Computed values

Q: What does r2SCAN meta-GGA give for MnRh5Cu2 (I4/mmm)?
A: The average volume per atom is 13.2 Å³/atom.

Task: estimate the BEEF-vdW result for Ga₄Sb₃N (Pm-3m) (remark: without LO-TO splitting).
Answer: highest-frequency Γ mode without LO–TO splitting 176 cm-1